MACE-MPA-0 (machine-learned potential) gives titanium orthosilicate [Cmmm] (remark: without LO-TO splitting) a highest-frequency Γ mode without LO–TO splitting of 833 1/cm.